Simulation summary

rhombohedral Pb4GeSe3Te2 (R-3m); HSE06; theoretical density: 7.769 g/cc; mean NN distance: 3.060 Å; cell parameter a: 4.375 Å; unit cell dimension c: 53.91 Å; ⟨d_NN⟩ (Ge site, 6-fold coordination): 2.917 Å